Simulation summary

When Ta₅VN₆ (No. 174) is calculated with PET-MAD-S 1.6 (machine-learned potential), the G_H is 163.2 GPa, the Young's modulus (Voigt–Reuss–Hill average) is 407.7 GPa, the elastic stiffness coefficient c11 is 468.8 GPa, the elastic stiffness coefficient c12 is 218.4 GPa, the elastic stiffness coefficient c13 is 111.4 GPa and the elastic stiffness coefficient c33 is 619.5 GPa.
We ran SevenNet-0 (machine-learned potential) on Cd₃BN₃ (No. 123) and found that its elastic stiffness coefficient c44 is 22.66 GPa.
When FeCoC₂O₆ (No. 148) (-1.6% (0001) biaxial strain) is calculated with DFT-LDA, the N(E) within ~0.2 eV of E_F is 0.846 states/eV per atom, the degree of spin polarisation around E_F is -96.29 %, the maximum site-projected spin moment is 3.619 μ_B, the strain-induced change in total energy is 4.237 meV per atom and the mean in-plane stress (negative in compression) is -4.729 GPa.
When MoSSe (No. 186) is calculated with PBE+D3(BJ), the a-axis lattice constant is 3.212 Å, the lattice constant c is 12.38 Å, the density ρ is 6.213 g/cm3 and the mean nearest-neighbour distance is 2.444 Å.
When NiCoO₂ (No. 166) (in the unit cell of PtCoO₂) is calculated with DFT (PBE), the avg. Fermi velocity v_F is 1.609 10⁵ m/s and the maximum site-projected spin moment is 0.602 μ_B.
When HfWN₂ (No. 187) is calculated with DFT (PBEsol), the atomic volume is 11 Å³/atom.
When a 2D form of GST124 (in-plane ε_xx = ε_yy = +1%) is calculated with HSE06 hybrid DFT (remark: doubtful), the valence band maximum below the vacuum level is 4.9 eV.
We ran DFT (PBE) on Zn₃S₂Se (No. 21) (uniaxially strained by +1.2% along [010]) and found that its distance from S to its farthest first-shell neighbor is 2.423 Å and its strain averaged over the two transverse directions is -0.318 %.
We ran DFT (PBE) on NbTa₂Si₆ (No. 21) (in the unit cell of NbV₂Si₆) and found that its mean nearest-neighbour distance is 2.521 Å and its mean Ta-site bond distance (CN = 10) is 2.641 Å.
We ran DFT (PBE) on In₂AlGaSbAs₃ (No. 160) and found that its ΔH_f is -0.2 eV/atom.
We ran DFT (PBEsol) on Ta₃SbO₁₀ (No. 99) (at p = 9 GPa) and found that its relative change in volume ΔV/V_0 is -6.244 %.
We ran DFT (PBE) on CoPdGeSi (Pmn21) and found that its N(E) within ~0.2 eV of E_F is 0.339 states/eV per atom.
When B2 PdAl (Pm-3m) is calculated with DFT (PBEsol), the elastic stiffness coefficient c44 is 90.25 GPa, the Poisson's ratio from the Hill-averaged bulk and shear moduli is 0.355, the aggregate compressional wave velocity V_P is 5.569 km/s, the v_t (polycrystal) is 2.643 km/s and the Debye characteristic temperature from elastic data is 365.2 K.
When PbZnGeSe₄ (No. 82) (in the unit cell of PbZnSiSe₄) is calculated with DFT (PBEsol), the directionally averaged hole effective mass (harmonic mean) is 0.853 mₑ.
We ran LAK on TiWCr₂C₂ (No. 99) (uniaxially strained by -0.75% along [110]) and found that its N(E) within ~0.2 eV of E_F is 0.560 states/eV per atom.
When Au₂In (No. 194) is calculated with DFT (PBEsol), the a-axis lattice constant is 4.740 Å, the lattice constant c is 5.716 Å, the density ρ is 15.19 g/cm3 and the mean nearest-neighbour distance is 2.777 Å.